AM05 predicts that the (11-20) face of rhombohedral Ag5Cu2 (R-3m) (d_slab = 5.6 Å) (remark: doubtful: it includes the strain energy of another functional's geometry) has a surface formation energy of 1.3 J m⁻².

HSE06 gives the (100) surface of V4Pd (Fmmm) (7.7 Å film) (remark: doubtful: it includes the strain energy of another functional's geometry) a surface formation energy of 2.5 J m⁻².

r²SCAN predicts that the (110) face of orthorhombic Mg2ZnO3 (Cmc21) (d_slab = 9.8 Å) has a surface formation energy of 1.4 J m⁻².

r²SCAN predicts that the (100) surface of W6Mo (Fmmm) (7.9 Å film) has a surface formation energy of 4.1 J m⁻².

PET-OMat-S (machine-learned potential) predicts that the (100) face of tetragonal Ni7GaAs2 (I4/mmm) (d_slab = 3.6 Å) (remark: doubtful: the cells may differ in a second way, such as a distortion that only some of them made, so their differences needn't come from the stated change) has a surface formation energy of 1.5 J m⁻².

rev-vdW-DF2 gives the (101) face of tetragonal Ti2Co2Pd (P4/mbm) (d_slab = 9.3 Å) (remark: doubtful: it includes the strain energy of another functional's geometry) a surface formation energy of 2.4 J m⁻².

PBEsol gives the (11-20) surface of SrGa5 (P6/mmm) (9.1 Å film) a surface formation energy of 0.7 J m⁻².

HISS gives the (100) face of tetragonal V5W2Cr (I4/mmm) (d_slab = 6.3 Å) (remark: doubtful: it includes the strain energy of another functional's geometry) a surface formation energy of 3.3 J m⁻².